First-principles data

crystal	symmetry	system	functional	remark	surface energy σ [J m⁻²]
TaNbCrRu	P4mm	(110) surface, 10.9 Å film	WC	doubtful: it includes the strain energy of another functional's geometry	2.95
intermetallic MnPt$_{2}$Cu$_{6}$	No. 12	(100)-oriented surface, 21.0 Å slab	DFT (PBEsol)	not the ground state	1.99
intermetallic PdAl$_{3}$	No. 62	(100)-oriented surface, 16.8 Å slab	r2SCAN+D3(BJ)	-	1.79
MoPt2	Immm	(110) surface, 9.0 Å film	EAM (force field)	-	2.05
intermetallic Mg$_{2}$AuSn	No. 123	(110)-oriented surface, 6.9 Å slab	PET-OMat-S (machine-learned potential)	-	0.61
intermetallic Au$_{4}$Zn	No. 166	(0001)-oriented surface, 11.4 Å slab	DFT (PBEsol)	-	0.88
Rb$_{2}$PbO$_{3}$ (rubidium lead oxide)	No. 62	(110)-oriented surface, 7.9 Å slab	DFT-LDA	doubtful: it includes the strain energy of another functional's geometry	0.55
VIrAl2	Fm-3m	(110) surface, 4.3 Å film	DFT-LDA	doubtful	2.12